{"compound": "gaseous Si(vinyl)Cl", "system": "name: chloro(vinyl)silicon", "method": "ωB97M-V//ωB97X-D3(BJ)", "remark": "not checked against measurements", "vertical ionization energy [eV]": 8.96, "adiabatic IE [eV]": 8.54, "EA (vertical) [eV]": 0.73, "adiabatic electron affinity EA_ad [eV]": 1.01, "VDE (anion) [eV]": 1.18}
{"compound": "AlF3 (bulk)", "space_group": "R-3c", "system": "etch reaction AlF3(s) + pyridine(g) → AlF3(py)(g) (py = pyridine)", "method": "rev-vdW-DF2//r2SCAN+rVV10", "remark": "only r2SCAN+rVV10 has a lab check's verdict", "net reaction energy per atom removed [eV]": 0.99}
{"compound": "a-In-Zn-O (cation ratio In:Zn = 2:1)", "system": "Zn atom (bonded to 5 O at 1.92 to 2.11 Å), undefected host, quenched structure no. 1", "method": "r2SCAN with semicore states", "remark": "such values missed their lab check; a learned potential made the glass", "C_Q(⁶⁷Zn) [MHz]": -5.3}
{"compound": "beta-Si3N4", "space_group": "P6_3/m, hexagonal", "system": "Mn_Si center, charge -1, spin 2, about Cs symmetry, nucleus: Mn with 4 N at 1.85 to 1.93 Å, part of the defect and with the most spin", "method": "DD-PBE0 on HSE06 geometries", "net unpaired spin inside the atomic Voronoi polyhedron [electrons]": 3.650}
{"compound": "amorphous In-Ga-Zn-O (In:Ga:Zn = 3:1:2)", "system": "Ga atom (bonded to 6 O at 1.97 to 2.04 Å), undefected host, quenched structure no. 3", "method": "r2SCAN with semicore states", "remark": "such values missed their lab check; a learned potential made the glass", "⁷¹Ga C_Q [MHz]": -7.4}
{"compound": "CuAl2", "space_group": "I4/mcm", "system": "Na on Al's site, rich limits set by the pure elements or spontaneous vacancies, ignoring other compounds", "method": "RPBE on r2SCAN geometries", "remark": "not checked against measurements", "heat of solution of bulk sodium at the Cu-rich limit [eV]": 0.86, "heat of solution of bulk sodium at the Al-rich limit [eV]": 1.09}
{"compound": "SiO2 on the polar faces of 4H-SiC", "system": "O atom (bonded to 1 H at 0.96 Å and 1 Si at 1.60 Å with an angle of 120°; 3.3 Å into the amorphous SiO2 from the interface at the Si face (0001) of 4H-SiC) in a stack", "method": "hybrid DFT (HSE06)", "remark": "one small model of the interface", "q_IAO(O) in the ground state [e]": -0.85}
{"compound": "alpha-Al2O3", "system": "C_Al-Si_Al associate, charge 0, C3 symmetry, local vibrational mode: the only one", "method": "HSE06 at r2SCAN's lattice", "remark": "its lab check passed, but had no case like this", "mode frequency (harmonic) [cm^-1]": 1009}
{"compound": "brookite (TiO2)_8 cell with 1 O missing and 2 Al occupying Ti positions", "system": "lowest-energy configuration found, zero stress, space group P1", "method": "r2SCAN+rVV10", "remark": "not checked against measurements; a lower form of the brookite cell exists; the brookite cell's phonons weren't tested", "⟨Al–X⟩ bond length [Å]": 1.871, "effective coordination number of Al": 5.5, "⟨Ti–X⟩ bond length [Å]": 1.911, "effective coordination number of Ti": 5.1}
{"compound": "H atom loss from the rearranged gas-phase FeH2(CO)⁺ ion to give FeH(CO)⁺", "method": "ωB97M-V//ωB97X-D3(BJ)", "remark": "not checked against measurements", "dissociation energy at 0 K [eV]": 3.15}
{"compound": "ZB GaAs", "system": "V_As-V_Ga associate, charge -1, spin 1/2, about Cs symmetry, nucleus: As with 4 Ga at 2.45 to 2.46 Å, 6.21 Å from the atom with the most spin, mean of 2 alike", "method": "hybrid DFT (HSE06)", "remark": "this charge is never the stable one", "C_Q(⁷⁵As) [MHz]": 6.25, "asymmetry parameter η": 0.63, "net unpaired spin inside the atomic Voronoi polyhedron [electrons]": 0.013, "N_s↑ − N_s↓ in the atom's PAW sphere [electrons]": 0.002, "integrated p spin density inside the atomic PAW sphere [electrons]": 0.006}
{"compound": "Si(110) surface covered with SiO2", "system": "Si dangling bond (backed by three Si, a centre of the Pb family) near the interface, 0.9 Å into the Si from interface 1, total charge 0, reaction: Si• + HCl → Si-Cl + H", "method": "HISS", "remark": "one path at one site in one model; the released atom ends up bonded, not free; not checked against measurements", "activation energy of the forward reaction [eV]": 0.31, "reverse activation energy [eV]": 1.30, "ΔE = E_final − E_initial [eV]": -1.00}
{"compound": "argon–bromine neutral-atom pair in isolation", "system": "zero of energy at infinitely separated atoms, lowest electronic state obtained", "method": "scalar-relativistic Hartree-Fock", "remark": "not checked against measurements", "V(r = 1.1 Å) [eV]": 86.18, "V(r = 1.2 Å) [eV]": 58.07, "V(r = 1.3 Å) [eV]": 39.78, "V(r = 1.4 Å) [eV]": 27.98, "V(r = 1.5 Å) [eV]": 20.39, "V(r = 1.6 Å) [eV]": 15.28}
{"compound": "the gas-phase dissociation SbOBr2 → SbBr2 + O", "method": "r2SCAN-D4//ωB97X-D3(BJ)", "remark": "not checked against measurements", "dissociation energy at 0 K [eV]": 3.11}
{"compound": "gaseous TeH(SiMe3)", "system": "name: hydrido(trimethylsilyl)tellurium", "method": "B2GP-PLYP-D3(BJ)//ωB97X-D3(BJ)", "remark": "not checked against measurements; the ion is at best metastable", "adiabatic electron affinity EA_ad [eV]": -0.26, "VDE (anion) [eV]": 1.37}
{"compound": "gaseous AlMe2(dmae)⁺", "system": "doublet, cation of: (2-dimethylaminoethoxo)dimethylaluminium", "method": "ωB97X-D3(BJ)", "maximum C-Al-N angle [°]": 119, "θ_min(C–Al–O) [°]": 101, "maximum C-Al-O angle [°]": 136, "nitrogen–aluminum–oxygen angle [°]": 92}